When hexagonal Ga12O17 (space group P6_3mc, hexagonal) is calculated with DFT (r2SCAN), the E_form is -1.96 eV per atom. We ran an optimally tuned hybrid with spin-orbit coupling on Cu2HgO4 (space group I41/a) and found that its calculated energy gap is 1.04 eV. When monoclinic In2O(NH)(OH)Cl (space group P2_1, monoclinic) is calculated with HSE06+D3, the E_form is -0.96 eV per atom. We ran RPBE on the monoclinic Y2Bi2O(20-1) surface (space group C2/m, monoclinic) and found that its DFT-RPBE adsorption energy E_ads of H is 0.05 eV. When trigonal Be4Se3S (space group P3m1, trigonal) is calculated with hybrid DFT (HSE06), the mean atomic volume is 16.4 Å3/atom. When tetragonal Zr2NbCN2 (space group I4/mmm, tetragonal) is calculated with DFT (r2SCAN), the magnetic moment is 0.00 μ_B/atom. We ran r²SCAN+D4 on triclinic B4As4S7 (space group P-1, triclinic) and found that its E_form is -0.31 eV per atom. We ran r²SCAN+rVV10 on smithite (AgAsS2) and found that its weighted surface energy of the Wulff shape is 0.24 J/m², its Wulff area ratio A_{hkl}/A_total for the dominant form is 36 %, its flatness of the crystal's equilibrium form is 1.63, its elongation ratio of the Wulff shape is 1.06, its Wadell sphericity of the Wulff polyhedron is 0.86 and its energy of formation for a particle 5 nanometres in size is -0.073 eV per atom. When Mg4Zn4P12ON24 (space group Cm) is calculated with r²SCAN+rVV10, the magnetic moment is 0.00 μ_B/atom. When tetragonal ScPt5Ge (space group I4/mmm, tetragonal) is calculated with DFT (r2SCAN), the mean atomic volume is 16.1 Å3/atom. We ran DFT (r2SCAN) on orthorhombic AcRh2Ge (space group Cmcm, orthorhombic) (slab: large) and found that its E_ads of NH3 (r2SCAN) is -0.92 eV. When monoclinic Gd6Al9SiO23N (space group C2, monoclinic) is calculated with DFT (r2SCAN), the mean atomic volume is 11.1 Å3/atom. When cubic TcGe (space group P2_13, cubic) is calculated with DFT (r2SCAN), the E_form is -0.16 eV per atom. We ran DFT (r2SCAN) on cubic Na3CaOF3 (space group Pm-3m, cubic) and found that its B_0 is 69 GPa. We ran DFT (r2SCAN) on trigonal Li2Mg2W2O9 (space group P3c1, trigonal) and found that its crystal density is 6.06 g cm⁻³, its formation energy with respect to competing phases is 13 meV atom⁻¹ and its cohesive energy E_c is 5.78 eV per atom. When tetragonal Ra3Ge4Se (space group I4/mcm, tetragonal) is calculated with r²SCANh, the magnetic moment is 0.00 μ_B/atom. When tetragonal TaMo7Ge16 (space group I4/mmm, tetragonal) is calculated with DFT (r2SCAN), the crystal density is 9.19 g cm⁻³, the formation energy with respect to competing phases is 57 meV atom⁻¹, the cohesive energy E_c is 4.66 eV per atom and the DOS at E_F is 0.25 per eV per atom. When monoclinic Ca2MgCrO6 (space group P2_1/c, monoclinic) is calculated with r²SCAN+U, the B_0 is 153 GPa. We ran DFT (r2SCAN) on the rhombohedral Ni3Ga3Ge2(11-20) surface (space group R-3m, rhombohedral) (NSP calculation) and found that its work function Φ is 4.75 eV. We ran r²SCAN+rVV10 on monoclinic V2O5 (vanadium(V) oxide) (space group C2/m, monoclinic) and found that its calculated energy gap is 1.91 eV. Experiment gives V2O5 (Pmmn) a band gap of 2.3 eV. When the (001) surface of MnCo5GeSi (space group Pmmn) (slab: large) is calculated with DFT (r2SCAN), the O adsorption energy (r2SCAN) is -0.21 eV. We ran DFT (r2SCAN) on Sc5Sb3O12 (space group I-43m) and found that its crystal density is 4.88 g cm⁻³ and its cohesive energy E_c is 5.90 eV per atom. We ran r²SCAN+rVV10 on cubic LiHf2S4 (space group Fd-3m, cubic) and found that its B_0 is 68 GPa. We ran r²SCAN+D4 on monoclinic SiTeSe (space group P2_1/c, monoclinic) and found that its E_form is -0.29 eV per atom. When rhombohedral Sn2SeS3 (space group R-3m, rhombohedral) is calculated with r²SCAN+rVV10, the shear modulus G is 29 GPa and the Young's modulus (Y) is 73 GPa. We ran DFT (r2SCAN) on the cubic IrPtSi(111) surface (space group F-43m, cubic) and found that its CH4 adsorption energy ΔE_ads in the molecular state from r2SCAN is -0.08 eV. When the monoclinic Sc2Co3Al9(31-1) surface (space group C2/c, monoclinic) (NSP calculation) is calculated with DFT (r2SCAN), the work function Φ is 3.48 eV. When the orthorhombic Hf2Sn(103) surface (space group Pnma, orthorhombic) is calculated with DFT (r2SCAN), the work function Φ is 3.90 eV. We ran DFT (r2SCAN) on ErMo15C8 (space group Cm) and found that its crystal density is 9.25 g cm⁻³, its formation energy with respect to competing phases is 40 meV atom⁻¹ and its DOS at E_F is 0.42 per eV per atom. When monoclinic Cu2GeO3 (space group Cc, monoclinic) is calculated with hybrid DFT (HSE06), the calculated direct band gap is 1.76 eV, the calculated band gap including spin-orbit coupling is 1.66 eV, the crystal density is 5.32 g cm⁻³ and the formation energy with respect to competing phases is 139 meV atom⁻¹. When rhombohedral Ca4MgTe5 (space group R-3m, rhombohedral) is calculated with DFT (r2SCAN), the ε_∞ (r2SCAN) is 6.20. We ran B3LYP on Cu16Al16SnTe15S16 (space group P1) (no spin) and found that its mean atomic volume is 24.0 Å3/atom.